{"compound": "In3Ga3S3TeSe2", "space_group": "P31m", "method": "HSE06+D3(BJ)", "energy of mixing ΔE_mix (reference states: InGaSSe and InGaSTe, both in space group P3m1) [meV/atom]": -0.550}